Simulation summary

r2SCAN+D3(BJ)-ATM predicts that a neutral C interstitial in Zr4C3Si (P63/mmc) (64-atom cell, from the pure elements) (remark: doubtful) has a defect formation enthalpy ΔHf of 0.77 eV.

DFT (LDA) gives a neutral O vacancy (2-fold site) in Mg2V2O7 (C2/m) (33-atom cell, from the pure elements) (remark: doubtful: it includes the strain energy of another functional's geometry) a defect formation enthalpy ΔHf of 4.36 eV.

DFT-HSE06 predicts that a neutral Ga-on-Pd antisite in MnPd2Ga (P4/mmm) (32-atom cell, from the pure elements) (remark: doubtful: it includes the strain energy of another functional's geometry) has a defect formation enthalpy ΔHf of 1.65 eV.

DFT-r2SCAN predicts that a neutral B interstitial in YScRuAg (P4mm) (32-atom cell, from the pure elements) has a defect formation enthalpy ΔHf of 0.60 eV.

DFT-PBEsol predicts that neutral V(Si) (6-fold site) in Sr₁₀Si₁₀O (C2/m) (42-atom simulation cell, with respect to the elemental phases) has a defect formation enthalpy ΔHf of 1.62 eV.

DFT-r2SCAN predicts that neutral V(Ru) (next to 2 Ir and 10 Ru) in IrRu₅ (P-62m) (supercell size: 36 atoms, chemical potential limit: Ir-rich) has a defect formation enthalpy ΔHf of 2.54 eV.

MS0 predicts that neutral V(O) (next to 2 Ru and 1 W) in WRuO₅ (Pmma) (28-atom simulation cell, with respect to the elemental phases) (remark: doubtful: it includes the strain energy of another functional's geometry) has a defect formation enthalpy ΔHf of 3.42 eV.

r2SCAN+SOC predicts that neutral In(Au) (site 2 of 6) in In₃AgAu₁₂ (Amm2) (32-atom simulation cell, with respect to the elemental phases) (remark: doubtful: it includes the strain energy of another functional's geometry) has a defect formation enthalpy ΔHf of -0.15 eV.